At the PBEsol level, the (100) surface of IrPdSi2 (Pmn21) (5.2 Å film) shows a ⟨dNN⟩ of 2.353 Å, a film thickness (nucleus to nucleus) of 3.403 Å and a minimum nearest-neighbour distance of 2.316 Å.
At the HSE06@PBE level, the (001) surface plane of tetragonal barium dioxide (#139) (film thickness 10.3 Å) shows a calculated bandgap energy of 4.1 eV.
According to MACE-MPA-0 (machine-learned potential), NiPtCo2O4 (#10) has a cell volume per atom of 11 Å³ per atom.
According to LDA, cesium tetrafluoridobromate(III) (#71) has a calculated maximum gap around the Fermi energy of 3.124 eV and a calculated HOMO-LUMO gap of 3.124 eV.
At the PBEsol level, the (11-20) surface plane of Nb2SC MAX phase (film thickness 8.2 Å) shows a ⟨dNN⟩ of 2.234 Å, a film thickness (nucleus to nucleus) of 6.990 Å and a minimum nearest-neighbour distance of 2.104 Å.
According to SevenNet-0 (machine-learned potential), ordered Cs1.5Rb0.5LiInCl6 (#160) has a transverse wave speed cT in a polycrystalline solid of 1.264 km/s and a Debye temperature (elastic) of 137.1 K.
According to PBEsol, a gallium-on-silicon substitution (GaSi) (next to 4 Si and 4 Ti) in ordered Zr0.25Ti0.75Si2 (#38) (1/24 substitution) has an energy of substitution of 0.1 eV.
According to PBE, the (11-20) surface plane of hexagonal tungstia (#191) (film thickness 12.3 Å) has a calculated direct band gap of 0.646 eV. When bulk WO3 (P21/c) is measured, the smallest direct gap is 3.5 eV (direct optical gap, photoelectrochemical).
According to r2SCAN, an antimony-on-zinc substitution (SbZn) (site 2 of 5) in ordered ZnS0.2Te0.8 (#160) (1/20 substitution) has an energy of substitution of 2.2 eV.
At the LDA level, the (001) surface of ScAlO3 perovskite (Pnma) (5.0 Å film) shows an E_vac − E_CBM of 3.0 eV.
At the r2SCAN level, the neutral sulfur vacancy (VS) in ordered Cd0.75Zn0.25S (#215) (32-atom supercell, referenced to the pure elements) shows an energy of formation of 2.9 eV.
At the PBEsol level, a nitrogen-on-oxygen substitution (NO) (site 1 of 2) in magnesium orthotellurate (#148) (1/24 substitution) shows a calculated maximum gap around the Fermi energy of 1.959 eV and a calculated HOMO-LUMO gap of 0.487 eV.
At the PBEsol level, F substituting for O (next to 1 Zr) in Pb2ZrTiO6 (P4mm) (1 in 18) shows a cell parameter a of 5.654 Å, a cell parameter along the c axis of 4.297 Å, a mean nearest-neighbor distance dNN of the dopant site of 2.124 Å and a relative change in volume per atom of 1.466 %.
According to r2SCAN, the (10-10) surface of wurtzite CdTe (P63mc) (15.9 Å film) has a surface formation energy of 0.2 J m⁻².
At the PBE level, ordered Si0.5Sn0.5 (#51) shows an electronic density of states near the Fermi level (within about 0.4 eV) of 0.118 states/eV per atom.
According to PBEsol, potarite (PdHg) (P4/mmm) (remark: doubtful: it includes the strain energy of another functional's geometry) has an E_form of -0.3 eV/atom. As measured, it has a formation enthalpy of -11.3 kcal/mol.
At the r2SCAN level, NaLaSn2O6 (#121) shows a mass density of 6.381 g/cm³ and a mean Sn–neighbor distance (6 nearest neighbors) of 2.049 Å.
At the r²SCAN+rVV10 level, the neutral tellurium vacancy (VTe) (site 3 of 4) in ordered W0.25Mo0.75Te2 (#44) (calculated in a cell of 24 atoms) shows an average outward displacement of the defect's nearest neighbors of -0.074 Å and a maximum atomic displacement in the host lattice of 0.089 Å.
According to SCAN, Si2Ge3C3 (R3m) has a calculated bandgap energy of 0.2 eV.
According to HSEsol, the (11-20) surface plane of HgCd2S2Se (#156) (film thickness 6.3 Å) has an E_vac − E_CBM of 4.0 eV.
According to r²SCAN+rVV10, the (10-10) surface plane of carborundum (#194) (film thickness 9.9 Å) (remark: doubtful: it includes the strain energy of another functional's geometry) has a surface formation energy of 3.7 J m⁻². In experiments on SiC (phase not stated), the mean surface energy is 2.8 J/m² (ceramic).
According to PBEsol, a neutral H interstitial in Li5SbO5 (C2/m) (44-atom cell) has a maximum atomic displacement in the host lattice of 0.317 Å.
At the r2SCAN level, Mg2CdSe2S (#36) shows an E_form of -1.3 eV/atom.
According to PBEsol, Co3Ga (#194) has a cell parameter a of 5.007 Å and a cell parameter along the c axis of 4.045 Å.
According to PET-OMAD-S (machine-learned potential), ordered AlP0.25Sb0.25As0.5 (#6) has a vL (polycrystal) of 5.560 km/s, a transverse wave speed cT in a polycrystalline solid of 3.095 km/s and a Debye temperature (elastic) of 357.6 K.
At the r2SCAN level, the (11-20) surface plane of NaSnN (#186) (film thickness 6.6 Å) (remark: doubtful: it includes the strain energy of another functional's geometry) shows a surface formation energy of 0.9 J m⁻².
At the HSE06@PBE level, the (100) surface of PbFBr (P4/nmm) (8.3 Å film) shows a calculated direct band gap of 4.327 eV.
At the PBEsol level, the (100) surface of BaSrTiO4 (I4mm) (3.9 Å film) shows a ⟨dNN⟩ of 2.065 Å, a film thickness (nucleus to nucleus) of 3.018 Å and a minimum nearest-neighbour distance of 1.794 Å.
According to PET-OMat-S (machine-learned potential), TiReFeCo (#99) has an incompressibility of 177 GPa.
At the LDA level, an ultrathin sheet of CoCrCl6 shows a net magnetization of 0.4 Bohr magnetons per atom.
According to PBE, the (110) surface plane of chalcopyrite silver gallium disulfide (film thickness 10.2 Å) has a ⟨dNN⟩ of 2.330 Å, a film thickness (nucleus to nucleus) of 9.217 Å and a minimum nearest-neighbour distance of 2.187 Å.
According to SevenNet-l3i5+D3(BJ) (machine-learned potential), the (100) surface of HfO2 (P42/nmc) (8.9 Å film) has a surface formation energy of 1.8 J m⁻².